Compound & Symmetry & System & Method & Calculated direct gap Eg,dir [eV] \\
\hline
HfSc2SrO6 & R-3, no. 148 & - & DD-PBE0+SOC & 7.386 \\
HgZn3S3Se & P3m1 & - & GGA-PBEsol & 0.792 \\
RbLi2BiBr3Cl3 & P1 & +1% biaxial strain in the (100) plane, other dimensions held & GW (G0W0@r²SCAN) & 5.794 \\
SnSrS3 & C2/m, no. 12 & - & GGA-PBEsol & 0.523 \\